Computed values

* HfZrSiGeO8 (Pm, #6): r2SCAN+D3(BJ) (remark: doubtful) hole effective mass (harmonic mean over directions) 3.247 m0